Simulation summary

rhombohedral NiCo3Ir (11-20) (R3m), 5.1 Å thick film
functional: DFT (PBEsol)
mean distance to the nearest neighbour: 2.354 Å
distance between the film's outermost nuclei: 3.748 Å
shortest distance between two atoms: 2.325 Å

FeAl (Imma), (110) surface, 9.6 Å film
functional: rMS-RPBEl
remark: doubtful: it includes the strain energy of another functional's geometry
surface energy: 2.09 J/m²

rhombohedral Bi2Ag3K2Fr (R-3m)
functional: DD-r2SCANH
calculated band gap: 1.69 eV

AgHfSc, (001) surface slab, ~12 Å slab cut parallel to the {001} planes of the tetragonal parent structure
functional: hybrid DFT (HSE06)
density of states within about 0.2 eV of the Fermi level: 0.948 states/eV per atom

Mn4FeNi5 (P4/mmm)
functional: DFT (PBEsol)
volume: 11.6 Å³ per atom

Sr2ZnO3 (C2/c), (001) surface, 5.9 Å film
functional: hybrid DFT (HSE06)
ionization potential: 5.23 eV

MgS (P42/mnm)
functional: DFT (PBEsol)
energy of formation: -1.39 eV per atom
measured: MgS (Fm-3m): formation enthalpy -347 kJ/mol, or -1.8 eV/atom (298 K)

Mg2SeTe (P3m1), (11-20) surface, 11.0 Å film
functional: hybrid DFT (HSE06)
electron affinity: 3.08 eV

AuAlS2 (P2/c)
functional: PET-MAD-S 1.6 (machine-learned potential)
lowest optical phonon at the zone centre (negative if imaginary): 52.69 cm⁻¹

W2S3Se (Cm), sheet, 1 layer
functional: HSE06@PBE
calculated smallest direct gap: 2.308 eV

tetragonal Pd5V4 (I4/mmm)
functional: MEAM (force field)
bulk modulus: 196 GPa

InGaN2, (100) film, about 8 Å thick ({11-20} on the underlying hexagonal axes), with Al for the outermost In
functional: DFT-LDA
electron affinity: 4.83 eV

tetragonal InCu2Rh (100) (I-4m2), 7.8 Å thick film
functional: DFT (r2SCAN)
surface energy: 1.56 J/m²

HfMoN (P3m1), neutral N vacancy, 27-atom cell
functional: SCAN+rVV10
density of states within about 0.4 eV of the Fermi level: 0.399 states/eV per atom

chalcopyrite InCuSe2 (I-42d), Na dopant on an In site, on 1 of 8 sublattice sites
functional: hybrid DFT (HSE06)
remark: doubtful: it includes the strain energy of another functional's geometry
substitution energy: 1.38 eV

tetragonal PtRh2 (100) (I4/mmm), 9.5 Å thick film
functional: DFT (r2SCAN)
surface energy: 2.47 J/m²

cubic CuPt7 (Fm-3m), Re dopant on a Pt site (next to 12 Pt), on 1 of 28 sublattice sites
functional: r2SCAN+rVV10
density of states within about 0.4 eV of the Fermi level: 0.986 states/eV per atom

tetragonal Al4AuPt (P4/mmm), Cd dopant on an Al site, on 1 of 16 sublattice sites
functional: SCAN+rVV10
density of states within about 0.4 eV of the Fermi level: 0.350 states/eV per atom

orthorhombic FeLiCsS2 (Cmme), P dopant on a S site, on 1 of 12 sublattice sites
functional: DFT (PBEsol)
remark: doubtful: the moment doesn't fit the electron count, so bands are partly filled on this k-mesh
net spin moment of the cell: 20.77 μB
largest spin moment on one atom: 3.150 μB

tetragonal Ni2Rh2AsP (P4mm)
functional: TM
density of states within about 0.4 eV of the Fermi level: 0.221 states/eV per atom

tetragonal Al3Co2Mn (110) (P4/mmm), 6.0 Å thick film
functional: HSE12s
remark: doubtful: it includes the strain energy of another functional's geometry
surface energy: 1.21 J/m²

cubic LaOH (F-43m), neutral O vacancy, 24-atom supercell, referenced to the pure elements
functional: MACE-MPA-0 (machine-learned potential)
defect formation energy: 6.29 eV

Fe4LuGe2, (100) surface slab, ca. 10 Å thick
functional: hybrid DFT (HSE06)
calculated band gap: 0.00 eV

rhombohedral Al4AgCo2 (11-20) (R-3m), 4.2 Å thick film
functional: DFT (PBEsol)
work function: 4.28 eV